Calculations on ordered Sn0.25Ge0.3125Si0.4375 in Cm with LDA yield a density of states within about 0.4 eV of the Fermi level of 0.070 states/eV per atom.
Calculations on hydrogen replacing oxygen (H(O)) (site 7 of 7) in Mo2Zn3O9 in P2_1/m (1 in 18) with HSE06 yield a mean distance from the doped site to its nearest neighbour of 1.728 Å and a change in volume per atom of -0.178 %.